Calculated properties

Formula	Case	Method	Remark	Result
adsorbate-free Ir(111) surface	ordered monolayer of the alkyne C8H6 (R-C≡CH → RCC* + ½ H2, R = phenyl), 5.24 molecules per nm², 2 per cell	optB88-vdW on rev-vdW-DF2 geometries	not checked against measurements; a thicker slab probably binds a little more strongly	average reaction energy per adsorbate (uncoated surface and gas as reference, negative = favourable) -1.76 eV
adsorbate-free Rh(111) surface	ordered monolayer of the carboxylic acid C13H23F3O2 (R-COOH → RCOO* + ½ H2, R = 12,12,12-trifluorododecyl), 3.22 molecules per nm², 1 per cell	r2SCAN+rVV10 on rev-vdW-DF2 geometries	not checked against measurements	average reaction energy per adsorbate (uncoated surface and gas as reference, negative = favourable) -1.98 eV; work function of the unfunctionalized surface 5.26 eV
α-quartz SiO2(10-10) with 7.6 vicinal silanols per nm²	ordered monolayer of the silanetriol C4H12O3Si (O-H* + R-Si(OH)3 → O-Si(OH)2R* + H2O, R = butyl), 3.82 molecules per nm², 1 per cell	rev-vdW-DF2	not checked against measurements; the silanes aren't cross-linked	average reaction energy per adsorbate (uncoated surface and gas as reference, negative = favourable) -0.85 eV; area-normalised energy of reaction between the uncoated substrate and the vapour (negative when exothermic) -3.2 eV/nm²
adsorbate-free Al(111) surface	ordered monolayer of the alkyne C6H10 (R-C≡CH → RCC* + ½ H2, R = butyl), 4.84 molecules per nm², 1 per cell	r2SCAN+rVV10 on rev-vdW-DF2 geometries	not checked against measurements; a thicker slab binds a little more weakly	average reaction energy per adsorbate (uncoated surface and gas as reference, negative = favourable) -0.69 eV